rock-salt ZrN, neutral interstitial C (Cᵢ), simulation box of 32 atoms by r2SCAN+SOC => mean density of states in a window of roughly ±0.4 eV centred on EF 0.288 states/eV per atom
TaNbCo₃Ga (P6̄m2) by DFT (r2SCAN) => mean density of states in a window of roughly ±0.4 eV centred on EF 1.189 states/eV per atom